Simulation summary

With r2SCAN+rVV10 on rev-vdW-DF2 geometries, we obtain for one Rh atom on free-standing monolayer 1H-TaS2 with two S vacancies, one in each face and as close as they can be (remark: this method missed its lab check; noisy, as this method makes the sheet falsely magnetic) a binding energy at the most stable site, relative to the free atom (positive = bound) of 6.70 eV, an E<sub>TS</sub> (through-sheet penetration, free atom = 0) of -5.02 eV, an energy relative to an adatom on the pristine sheet at its deepest site of -2.73 eV and an energy change from an adatom on the pristine sheet to the transition state for crossing the sheet of -1.05 eV.